* CH2CN* dissociation to CH2* + CN* on NiSi2(111)-Si: harmonic transition-state theory on rev-vdW-DF2 (remark: this method missed its lab check on barriers) log₁₀ of the forward rate constant kf (s⁻¹) at 200 °C -4.5, log₁₀ of the forward rate constant kf (s⁻¹) at 300 °C -1.5, log₁₀ of the forward rate constant kf (s⁻¹) at 400 °C 0.6, log10(k_rev/s⁻¹) at 300 °C, per site at unit coverages 3.0
* the reaction Ru(PhEt)(chd)* + O* → Ru(cyclo[C(CHCH3)CHCHCHCHCH])(chd)* + OH* on Ru(10-11), PhEt: ethylbenzene, chd: 1,3-cyclohexadiene: harmonic transition-state theory on optB88-vdW//rev-vdW-DF2 (remark: the same calculation in rev-vdW-DF2 missed its lab check on barriers) log10 of the forward rate constant in s⁻¹ at 200 °C, per site at unit coverages -2.6, log10 of the forward rate constant in s⁻¹ at 300 °C, per site at unit coverages 0.2, log10 of the forward rate constant in s⁻¹ at 400 °C, per site at unit coverages 2.1, log10(k_rev/s⁻¹) at 300 °C, per site at unit coverages -24.0
* the reaction H2* → 2 H* on Ir(111) precovered with 7.8 CH per nm², 1.03 nm² cell: harmonic transition-state theory on rev-vdW-DF2 (remark: this method missed its lab check on clean surfaces' barriers; a stray imaginary mode, so a lower structure may lie near; the saddle is mainly another motion than the bond's breaking) log₁₀ of the forward rate constant kf (s⁻¹) at 200 °C 8.8, log₁₀ of the forward rate constant kf (s⁻¹) at 300 °C 9.3, log₁₀ of the forward rate constant kf (s⁻¹) at 400 °C 9.7, log10(k_rev/s⁻¹) at 300 °C, per site at unit coverages 7.2, base-10 logarithm of the reaction probability per incident gas molecule at 300 °C, if not blocked by the layer -2.2
* the reaction cyclo[CCHCHCH(O)CHCH]* → cyclo[CCCHCH(O)CHCH]* + H* on Mo(110): harmonic transition-state theory on rev-vdW-DF2 (remark: this method missed its lab check on barriers) log₁₀ of the forward rate constant kf (s⁻¹) at 200 °C 10.0, log₁₀ of the forward rate constant kf (s⁻¹) at 300 °C 10.5, log₁₀ of the forward rate constant kf (s⁻¹) at 400 °C 10.9, log10(k_rev/s⁻¹) at 300 °C, per site at unit coverages 4.8
* reaction Sc(N(CH3)2)2* → Sc(N(CH3)2)* + N(CH3)2* on Al/Sc-terminated Al3Sc(111): harmonic transition-state theory on r²SCAN+rVV10//rev-vdW-DF2 (remark: the same calculation in rev-vdW-DF2 missed its lab check on barriers) log₁₀ of the forward rate constant kf (s⁻¹) at 200 °C 1.3, log₁₀ of the forward rate constant kf (s⁻¹) at 300 °C 3.5, log₁₀ of the forward rate constant kf (s⁻¹) at 400 °C 5.1, log10(k_rev/s⁻¹) at 300 °C, per site at unit coverages 9.5
* reaction between surface-bound HI and O that leaves OH and I adsorbed on a δ-Ni2Si(100) surface terminated by nickel (Miller indices for b < a < c): harmonic transition-state theory on RPBE//rev-vdW-DF2 log10 of the forward rate constant in s⁻¹ at 200 °C, per site at unit coverages 11.1, log10 of the forward rate constant in s⁻¹ at 300 °C, per site at unit coverages 11.3, log10 of the forward rate constant in s⁻¹ at 400 °C, per site at unit coverages 11.5, log10(k_rev/s⁻¹) at 300 °C, per site at unit coverages 0.1
* CoHCl* → CoCl* + H* on Al/Co-terminated CoAl(110): harmonic transition-state theory on rev-vdW-DF2 (remark: this method missed its lab check on barriers; the program warned about an electronic state) log₁₀ of the forward rate constant kf (s⁻¹) at 200 °C 12.9, log₁₀ of the forward rate constant kf (s⁻¹) at 300 °C 12.9, log₁₀ of the forward rate constant kf (s⁻¹) at 400 °C 13.0, log10(k_rev/s⁻¹) at 300 °C, per site at unit coverages 10.1
* reaction Al(C2H5)(EtCp)* → Al(EtCp)* + C2H5* on Al/Ir-terminated IrAl(110): harmonic transition-state theory on rev-vdW-DF2 (remark: this method missed its lab check on barriers; a much lower path may exist; no saddle was found on the path) log₁₀ of the forward rate constant kf (s⁻¹) at 200 °C 2.5, log₁₀ of the forward rate constant kf (s⁻¹) at 300 °C 4.7, log₁₀ of the forward rate constant kf (s⁻¹) at 400 °C 6.2, log10(k_rev/s⁻¹) at 300 °C, per site at unit coverages 5.3